DFT results

* Cs3FeO4 (space group I4/mmm): r2SCAN (remark: doubtful) CBM effective mass 2.88 m₀
* AgNCO (space group P2_1/m), at 4.5 GPa: GLLB-SC CBM effective mass 1.36 m₀